Computed values

Q: What does r²SCAN give for N4Na2PuU [#10]?
A: The magnitude of the spin contribution to the plutonium magnetic moment in the presence of SOC is 3.40 μB and the total spin mag. moment incl. SO coupling is 3.82 μB per formula unit.

Q: What does r2SCAN + SOC give for holes in BaAuSe3 [P21/m] (remark: The undoped crystal's own electrons and holes change the coefficient by 10 μV/K or more up to 10²¹ per cm³ at 300 K, up to 10²¹ at 600 K and up to 10²¹ at 900 K, and the second set's often at heavier doping and lower temperature too. Those values, of which some even have their sign reversed, hang on the overlap, and on giving electrons and holes the same relaxation time. r2SCAN can close a real gap. HSE06 gives these bands no gap)?
A: The 600 K Seebeck coefficient when doped to 1e+21 carriers per cubic centimeter is -8 μV/K.

Q: What does r²SCAN give for Ca2Cu3IrSn4 [#115]?
A: The iridium electric field gradient (V_zz) is -6.30 ×10²¹ V/m² and the η_Q(Ir) is 0.00.

Q: What does r2SCAN with HSE06 band edges give for the Ti3SiC2/H-terminated diamond(001) interface (remark: this method failed its lab check)?
A: The E_F − E_v at the interface is 0.30 eV.

Q: What does r2SCAN+rVV10 with HSE06 band edges give for P63/mmc InSe(0001) on R3m Sb2TeSe2(0001) (remark: this method missed its lab check)?
A: The valence-band offset (InSe minus Sb2TeSe2) is -0.57 eV and the conduction-band offset (InSe minus Sb2TeSe2) is 0.22 eV.

Q: What does r2SCAN + SOC give for Y2TaMnSi2 [P-4m2]?
A: The Y orbital moment for magnetization along the c axis is -0.004 μB, the Mn orbital moment for magnetization along the c axis is 0.037 μB, the orbital magnetic moment of yttrium with spins along the a axis is 0.002 μB, the orbital magnetic moment of tantalum with spins along the a axis is -0.005 μB and the orbital magnetic moment of manganese with spins along the a axis is 0.003 μB.

Q: What does r2SCAN with HSE06 band edges give for Gd_Ga in indium gallium zinc oxide [#160] (growth conditions giving the lowest defect formation energy)?
A: The ΔH_f (E_F = E_VBM + E_g/2) is 1.43 eV.

Q: What does r2SCAN+rVV10 give for HgC4N2H4Cl2 [#12]?
A: The mercury electric field gradient (V_zz) is -8.96 ×10²¹ V/m², the η_Q(Hg) is 0.13, the magnitude of e²qQ/h at the Hg site is 83.9 MHz, the highest Hg NQR frequency is 42.1 MHz and the carbon electric field gradient (V_zz) is 3.55 ×10²¹ V/m².